Crystal, Symmetry, Theory, Spectral width of the indefinite-permittivity range [eV], Average imaginary part of the interband relative permittivity (800–2500 nm)
Y5AlS4, "I4/m, #87", r2SCAN, 0.00, 17